{"formula": "Sc2GeSe", "sg": "P63/mmc", "case": "on the lattice of Sc2GeTe", "xc": "MACE-MPA-0 (machine-learned potential)", "lowest optical-branch frequency at the BZ center (negative for an imaginary mode) [cm⁻¹]": 58.31}
{"formula": "BaEu4Ca", "sg": "P4/mmm", "xc": "DFT (PBEsol)", "mass density [g/cm³]": 5.245, "average distance from each atom to its closest neighbor [Å]": 3.764, "lattice constant a [Å]": 3.906, "c-axis lattice parameter [Å]": 16.29, "mean bond length between the Eu site and its 14 nearest neighbours [Å]": 4.073}
{"formula": "KBaBiWO6", "sg": "F-43m", "xc": "PBEsol0", "calculated Eg^dir [eV]": 3.686}
{"formula": "barium calcium beryllium antimonide (BaCaBeSb2)", "sg": "Cmc21", "case": "+0.8% biaxial strain parallel to (100)", "xc": "HISS", "calculated Eg^dir [eV]": 1.079, "E(ε) − E(0) [meV atom⁻¹]": 0.876, "average in-plane stress (tensile positive) [GPa]": 0.580}
{"formula": "CdSnSTe", "sg": "Pmm2", "xc": "DFT (PBEsol)", "E_f [eV/atom]": -0.4}
{"formula": "copper aluminum tin oxide (CuAlSn2O6)", "sg": "R3", "case": "pressurized to 8 GPa", "xc": "SevenNet-0 (machine-learned potential)", "remark": "without LO-TO splitting", "top zone-centre optical mode [cm⁻¹]": 684}
{"formula": "La5PdSn2 intermetallic", "sg": "I4/mmm", "xc": "PET-OMAD-S (machine-learned potential)", "atomic volume [Å³ per atom]": 28}
{"formula": "rubidium lithium iridium oxide (Rb2LiIrO6)", "sg": "Fm-3m", "xc": "GW (G0W0 from r2SCAN)", "calculated bandgap [eV]": 1.4}